{"compound": "C3H3F3LiNO3S", "space_group": "P21/c", "method": "r2SCAN+rVV10", "electron effective mass along a direction 7° from [101̄] [m0]": 7.3, "electron m* (∥ b) [m0]": 14, "electron effective mass along a direction 23° from [100] [m0]": 15}
{"compound": "Ca₄PdZn", "space_group": "P4/mmm", "method": "r²SCAN", "absolute value of eQV_zz/h at the zinc nucleus [MHz]": 2.10, "highest NQR transition frequency for Zn [MHz]": 0.630}
{"compound": "Sr₂CrZrO₆", "space_group": "I4/m", "method": "r2SCAN+U", "G-modulus [GPa]": 98.4, "E-modulus [GPa]": 248, "negative ratio of transverse to axial strain": 0.26, "mass density [g/cm^3]": 5.51, "hydrostatic bulk modulus [GPa]": 173, "universal anisotropy factor A_U": 0.11}
{"compound": "GdAuAs₂", "space_group": "Pnma", "method": "r²SCAN", "volume per atom [Å³ per atom]": 21.0}
{"compound": "BaAg₂Te₂", "space_group": "P1̄", "method": "r2SCAN+SOC", "spin splitting of the valence band [meV]": 0.00, "k-linear spin-splitting coefficient of the valence band [eV Å]": 0.00, "spin splitting Δ_CB [meV]": 0.00, "spin-splitting coefficient α_CB [eV Å]": 0.00}
{"compound": "Ni₆SiSe₂", "space_group": "I4mm", "method": "HSE06", "max abs(m) in Ni atomic spheres [Bohr magnetons]": 0.97, "max abs(m) in Se atomic spheres [Bohr magnetons]": 0.13}
{"compound": "C₁₂H₁₄N₄O₆", "space_group": "P1̄", "method": "r2SCAN+rVV10", "b-axis hole effective mass [m0]": 1.8}
{"compound": "DyReB₄", "space_group": "Pbam", "method": "r²SCAN", "Dy 5d PDOS per atom integrated over occupied states": 2.1, "centre of gravity of the occupied Dy 5d states with respect to the Fermi energy [eV]": -4.38, "Re 5d PDOS per atom integrated over occupied states": 5.7, "centre of gravity of the occupied Re 5d states with respect to the Fermi energy [eV]": -3.72, "B 2p PDOS per atom integrated over occupied states": 2.5, "centre of gravity of the occupied B 2p states with respect to the Fermi energy [eV]": -5.07}
{"compound": "Ta₄GeC₂", "space_group": "Cmcm", "method": "r²SCAN", "remark": "metallic, and in good metals electrons carry most of the heat", "K/μ": 2.43, "v_l [km/s]": 5.28, "shear sound velocity [km/s]": 2.72, "mean sound velocity v_m [km/s]": 3.05, "Debye temperature (Θ_D) [K]": 379, "minimal lattice thermal conductivity (k_min) [W m-1 K-1]": 1.0}
{"compound": "NiAgSb₄", "space_group": "P2₁/c", "method": "r²SCAN", "Sb 5p PDOS per atom integrated over occupied states": 3.3, "centre of gravity of the occupied Sb 5p states with respect to the Fermi energy [eV]": -3.14}
{"compound": "Ti₃V₁₃", "space_group": "Amm2", "method": "r²SCAN", "nearest-neighbour V–V distance [angstrom]": 2.57, "NN Ti–V separation [angstrom]": 2.66}
{"compound": "Bi₂SnS₄", "space_group": "R3̄m", "method": "r2SCAN+rVV10", "energy separation between the two highest valence bands [eV]": 1.00}
{"compound": "reedmergnerite (NaSi₃BO₈)", "method": "r²SCAN", "effective mass of electrons [m0]": 0.52}
{"compound": "BaRhPd2Ga4", "space_group": "R-3m", "method": "r²SCAN", "Ba 5p PDOS per atom integrated over occupied states": 5.9, "centre of gravity of the occupied Ba 5p states with respect to the Fermi energy [eV]": -13.65, "Rh 4d PDOS per atom integrated over occupied states": 8.4, "centre of gravity of the occupied Rh 4d states with respect to the Fermi energy [eV]": -2.76, "Pd 4d PDOS per atom integrated over occupied states": 9.3, "centre of gravity of the occupied Pd 4d states with respect to the Fermi energy [eV]": -3.58}
{"compound": "Ti₃ZnN", "space_group": "P6₃/mmc", "method": "r²SCAN", "NN Ti–N separation [angstrom]": 2.05, "NN Ti–Zn separation [angstrom]": 2.84}
{"compound": "Sr2TlSi2", "space_group": "Cmmm", "method": "r²SCAN", "average QTAIM charge of Sr [e]": 1.34, "average QTAIM charge of Tl [e]": -0.84, "average QTAIM charge of Si [e]": -0.92}
{"compound": "MnRh2Pt", "space_group": "P4/mmm", "method": "r²SCAN", "Re(ε) at 633 nm": -16, "ε″(633 nm)": 27}
{"compound": "hR24-tungsten triboride", "method": "r²SCAN", "PDOS(E_F) of tungsten 5d orbitals per eV per atom of W": 0.18, "PDOS(E_F) of boron 2p orbitals per eV per atom of B": 0.052}
{"compound": "ordered Nb₂Sn₀.₅Ge₀.₅C", "space_group": "P6̄m2", "method": "r²SCAN", "enthalpy of formation [eV per atom]": -0.54}
{"compound": "ScTi2N2", "space_group": "Immm", "method": "r²SCAN", "L* value": 72, "colour parameter a*": 1, "b* value": -3, "CIELAB chroma C*": 3}
{"compound": "MgRuBi", "space_group": "I4/mmm", "method": "r²SCAN", "plasma frequency [eV]": 2.69, "square root of the mean-square Fermi velocity [×10⁵ m/s]": 3.48, "figure of merit ρ_0λ [×10⁻¹⁶ Ω m²]": 26.1, "minimum plasma frequency [eV]": 2.28, "max. plasma freq. [eV]": 2.88, "figure of merit ρλ along the optimal transport axis [×10⁻¹⁶ Ω m²]": 22.8}
{"compound": "Zr₆In₂H", "space_group": "Fm3̄m", "method": "r²SCAN", "density of states at the Fermi energy [per eV per atom]": 0.43}
{"compound": "BaCaCuS₃", "space_group": "C2/m", "method": "r²SCAN", "density of states at the Fermi energy [per eV per atom]": 0.49}
{"compound": "NdMn₆Sn₆", "space_group": "Immm", "method": "r²SCAN", "average atomic basin volume of neodymium from Bader analysis [Å³]": 20.5, "average atomic basin volume of manganese from Bader analysis [Å³]": 14.7, "average atomic basin volume of tin from Bader analysis [Å³]": 25.1}